Computed values

Cs₃Rb₃Cl₃IBr₂ (space group Cmm2), neutral V_Cl (next to 2 Br, 4 Cl, 4 Cs and 4 Rb), 36-atom cell; DFT-PBEsol; average outward displacement of the defect's nearest neighbors: 0.026 angstrom; maximum host-atom displacement: 0.076 angstrom